{"compound": "an adlayer of atomic H on Mo(110)", "system": "1.12 nm² cell", "method": "r2SCAN+rVV10//rev-vdW-DF2", "mean energy of formation per adsorbate from H2(g) at 15.2 per nm² [eV]": -0.77, "mean energy of formation per adsorbate from H2(g) at 16.9 per nm² [eV]": -0.70}
{"compound": "atomic O adsorbed on Rh(211)", "method": "rev-vdW-DF2", "adsorbate net charge from Bader charge analysis [e]": -0.71, "work function change upon adsorption at one adsorbate per 1.07 nm² [eV]": 0.28, "ω_max of the adsorbate (harmonic) [cm⁻¹]": 538}
{"compound": "atomic Ti adsorbed on Si/Ti-terminated Ti5Si3(0001)", "method": "optB88-vdW//rev-vdW-DF2", "remark": "the same calculation in rev-vdW-DF2 missed its lab check", "formation energy with respect to Ti(s) [eV]": 0.03}
{"compound": "polar orthorhombic (Pca21) ZrO2 with Mo on 6.25% of the cation sites and compensating vacancies on 3.12% of the cation sites", "system": "stress-free, one quasi-random Zr29Mo2O64 cell, single domain, axis 1 the long one and 3 along the polarization as counted from fluorite", "method": "DFT (LDA)", "remark": "not checked against measurements", "elastic stiffness coefficient c11 (Voigt notation) [GPa]": 353, "elastic stiffness coefficient c22 (Voigt notation) [GPa]": 350, "elastic stiffness coefficient c33 (Voigt notation) [GPa]": 330, "elastic stiffness coefficient c23 (Voigt notation) [GPa]": 120, "elastic stiffness coefficient c13 (Voigt notation) [GPa]": 110, "elastic stiffness coefficient c12 (Voigt notation) [GPa]": 146}